compound  symmetry  theory  result
ordered In₀.₅Ga₀.₅N  I4̄2d, tetragonal  r2SCAN meta-GGA  second-order elastic constant C11 230 GPa; second-order elastic constant C12 135 GPa; second-order elastic constant C13 137 GPa; second-order elastic constant C33 215 GPa; second-order elastic constant C44 117 GPa; second-order elastic constant C66 113 GPa
TiPd₁₄Cu  P4/mmm, tetragonal  r2SCAN meta-GGA  Ti-3d N(EF) per eV per Ti atom 0.26; Pd-4d N(EF) per eV per Pd atom 1.06; Cu-3d N(EF) per eV per Cu atom 0.16